Calculated properties

TASK on r²SCAN+rVV10 geometries run on Re_Hf-doped HfS₂ (P-3m1) at 4.17% site fraction, 6.2×10²⁰ Re/cm³, bulk layered crystal, periodic array of neutral dopants, at the undoped r2SCAN+rVV10 lattice, no spin-orbit coupling (remark: not checked against measurements) finished: rhenium character of the conduction band edge = 16 %, E_c(minority spin) − E_c(majority spin) = -0.186 eV
r2SCAN run on Re-substituted In₂O₃ (Ia-3, 3.12% of In atoms replaced, dopant density 9.5×10²⁰ cm⁻³), periodic array of neutral dopants, site beside 6 O, at the undoped r2SCAN lattice, site symmetry -3, no spin-orbit coupling (remark: not checked against measurements) finished: rhenium character of the conduction band edge = 4.3 %, E_c(minority spin) − E_c(majority spin) = -0.017 eV